Calculated properties

## monoclinic Sn2Li2Te3 in P21/c
DFT (PBEsol) results
average distance from the Li site to its 7 nearest neighbors: 3.011 Å